Simulation summary

Q: What does rev-vdW-DF2 give for the band of the bend of OH bonded to Hf and Zr (one mode per cell) at the reacting site after the step Zr-O-H* + Hf(NMe2)4 → Zr-O-Hf(NMe2)3* + HNMe2 (earlier: ZrCl4 binds at O-H and loses Cl as HCl, then H2O replaces the grafted group's Cl with OH, releasing HCl (three times)) on α-cristobalite SiO2(101) with 4.9 single silanols per nm² (1.6 nm² cell) (remark: such values missed their lab check in r2SCAN+rVV10; the product may have lower forms)?
A: The harmonic vibrational frequency is 458 cm-1.